First-principles data

FeSb8(BF4)7F36 [Pm], anion: F by r²SCAN+rVV10 => hydrolysis energy (forming HF) -0.10 eV per H₂O
PbZn6Pd7F42 [R-3], anion: F by r²SCAN0 => hydrolysis energy (forming HF) -1.78 eV per H₂O